Calculated properties

[PBEsol] SnRuSr2O6 (space group C2/m): formation enthalpy = -2.08 eV atom⁻¹
[PBE] Al2BiLaO6 (space group P4/mmm): formation enthalpy = -2.62 eV atom⁻¹
[PBEsol] Pb2SnHf3O9 (space group P4/mmm): formation enthalpy = -2.56 eV atom⁻¹
[SCAN] Cu3SiTe (space group Pmmm) (remark: doubtful: it includes the strain energy of another functional's geometry): formation enthalpy = 0.35 eV atom⁻¹
[SevenNet-0 (machine-learned potential)] Sn3PbO8 (space group Cmmm): formation enthalpy = -1.46 eV atom⁻¹
[rev-vdW-DF2] AlBN2 (space group P-6m2): formation enthalpy = -0.53 eV atom⁻¹
[PBE] GaCuSSe (space group Ama2): formation enthalpy = -0.49 eV atom⁻¹
[PBEsol] W3Ni (space group Pm-3m): formation enthalpy = 0.18 eV atom⁻¹